F/AlN(0001) at θ = 0.75 F per surface Al, surface Al atom (bonded to F and 3 N; 1.7 Å below the adsorbate-free surface's top heavy atom) beside reacted SiMe3Cl (split into C3H9Si (on F) and Cl (on Al)), coverage 1.00 per nm² / r2SCAN on r2SCAN+rVV10 geometries (remark: the slab has an unscreened polarization field; other products may be lower) / Bader charge of Al (ground state) 2.43 e / Bader charge of Al (with the core hole, counting its charge) 2.78 e
sapphire (aluminum oxide), complex of a chlorine atom occupying an oxygen lattice site and a germanium atom occupying an aluminum lattice site, charge -2, atom: Al with 4 O at 1.84 to 2.37 Å, 2.5 Å from the defect / r²SCAN / Bader charge of Al (ground state) 2.41 e / change in the Bader charge of Al (from the perfect crystal) -0.11 e
bare NiAl(110) surface, surface Al atom (bonded to 6 Ni and 4 Al, and to O of the adsorbate; 0.1 Å above the adsorbate-free surface's top heavy atom) beside intact adsorbed phenol, coverage 1.08 per nm² / r2SCAN on r2SCAN+rVV10 geometries / Bader charge of Al (ground state) 1.68 e / Bader charge of Al (with the core hole, counting its charge) 0.20 e
bare Cu(111) surface, Al atom (bonded to 9 Cu of the surface) of the adsorbed product of the step AlMe* → Al* + Me* (earlier: AlMe3 monomer dissociates at its bond to Me, then the fragment gives Me to the face), coverage 1.14 per nm² / r2SCAN on r2SCAN+rVV10 geometries (remark: the product may have lower forms) / Bader charge of Al (ground state) 1.42 e / Bader charge of Al (with the core hole, counting its charge) -0.01 e / adsorbate's gain of Bader electrons with the core hole (which overstates the charge transfer) 2.42